First-principles data

crystal & symmetry & case & theory & result \\
\hline
MgCdSn2P4 & I-4 & - & PET-OMAD-S (machine-learned potential) & bulk modulus 59 GPa \\
Sr2CaPbTe4 & P2/m & - & optB88-vdW & theoretical smallest direct gap 2.124 eV \\
Ti3MoW2Ge2Si & Amm2 & - & LDA & theoretical band gap 0.00 eV \\
GeSi$_{5}$ & No. 119 & -2.4% uniaxial strain along [001], other dimensions held & HSE06 & theoretical band gap 0.83 eV \\